Computed values

formula	symmetry	method	result
Ta2PdPt	Cmmm	r²SCAN	average Bader charge of Ta 1.05 e; average Bader charge of Pd -0.83 e; average Bader charge of Pt -1.28 e
Cu4O9P2	Pnma	r2SCAN shifted to the HSE06 gap	n (E ∥ a, λ = 589 nm) 2.01; refractive index along the b axis at 589 nm 1.92; refractive index n_c at 589 nm 1.83